Simulation summary

According to MACE-MPA-0 (machine-learned potential), the yttrium palladium silicide Y<sub>2</sub>PdSi (space group P2<sub>1</sub>/m, #11) has a minimum optical phonon frequency ω<sub>min</sub> at the Γ point (imaginary modes negative) of 73.23 1/cm.

At the DFT-r2SCAN level, β-Mn2V2O7 (space group C2/m) (-2.4% biaxial strain in the (001) plane) shows a minimum optical phonon frequency ω<sub>min</sub> at the Γ point (imaginary modes negative) of 105.8 1/cm.

According to r2SCAN+D3(BJ), C<sub>8</sub>H<sub>4</sub>N<sub>2</sub>Se<sub>2</sub> (space group P2<sub>1</sub>/c, #14) has a minimum optical phonon frequency ω<sub>min</sub> at the Γ point (imaginary modes negative) of 32.87 1/cm.

According to r2SCAN+D3(BJ), CO<sub>2</sub> (space group P4<sub>2</sub>/mnm, #136) (at 2 GPa) has a minimum optical phonon frequency ω<sub>min</sub> at the Γ point (imaginary modes negative) of 129.5 1/cm.

At the PET-MAD-S 1.6 (machine-learned potential) level, TaW<sub>2</sub>Mo<sub>3</sub> intermetallic (space group I4/mmm, #139) shows a minimum optical phonon frequency ω<sub>min</sub> at the Γ point (imaginary modes negative) of 84.18 1/cm.

At the EAM (force field) level, Zr<sub>2</sub>FeCo<sub>2</sub> intermetallic (space group Immm, #71) shows a minimum optical phonon frequency ω<sub>min</sub> at the Γ point (imaginary modes negative) of 89.95 1/cm.

At the vdW-DF-cx level, HgMgSeTe (space group R3m, #160) shows a minimum optical phonon frequency ω<sub>min</sub> at the Γ point (imaginary modes negative) of 18.74 1/cm.

At the optB88-vdW level, NbMo intermetallic (space group Pm-3m, #221) ([110] axis strained uniaxially by -3%) shows a minimum optical phonon frequency ω<sub>min</sub> at the Γ point (imaginary modes negative) of 241.2 1/cm.

At the DFT-PBEsol level, the rubidium silver gold hydride Rb<sub>2</sub>AgAuH<sub>6</sub> (space group I4/mmm, #139) shows a minimum optical phonon frequency ω<sub>min</sub> at the Γ point (imaginary modes negative) of 52.90 1/cm.

At the MACE-MPA-0 (machine-learned potential) level, SrNi<sub>2</sub>Ga<sub>2</sub> intermetallic (space group P4/nmm, #129) shows a minimum optical phonon frequency ω<sub>min</sub> at the Γ point (imaginary modes negative) of 51.38 1/cm.

At the PET-OMat-S (machine-learned potential) level, ScRh4Ga3 (space group Pmmm) shows a minimum optical phonon frequency ω<sub>min</sub> at the Γ point (imaginary modes negative) of 82.06 1/cm.

At the PET-OMat-S (machine-learned potential) level, the calcium palladium silver silicide CaPdAgSi<sub>2</sub> (space group I-4m2, #119) shows a minimum optical phonon frequency ω<sub>min</sub> at the Γ point (imaginary modes negative) of 98.33 1/cm.

At the HSE06+D3 level, Cl (space group Cmce) (at 1.5 GPa) shows a minimum optical phonon frequency ω<sub>min</sub> at the Γ point (imaginary modes negative) of 46.22 1/cm.

According to DFT (LDA), half-Heusler ZrPdPb (remark: doubtful: the cell isn't fully relaxed) has a minimum optical phonon frequency ω<sub>min</sub> at the Γ point (imaginary modes negative) of 153.3 1/cm.

According to MACE-MPA-0 (machine-learned potential), Mn<sub>4</sub>NiCu<sub>5</sub> intermetallic (space group P3m1, #156) (remark: not the ground state) has a minimum optical phonon frequency ω<sub>min</sub> at the Γ point (imaginary modes negative) of 32.44 1/cm.

At the DFT-PBEsol level, the iridium boride IrB<sub>2</sub> (space group Pmmn, #59) shows a minimum optical phonon frequency ω<sub>min</sub> at the Γ point (imaginary modes negative) of 65.44 1/cm, a reflectivity R(λ = 589 nm) of 51.56 %, a refractive index at a wavelength of 589 nm of 2.219, an imaginary refractive index (589 nm) of 2.822, a refractive index at a wavelength of 193 nm of 2.387 and an imaginary refractive index (193 nm) of 1.751.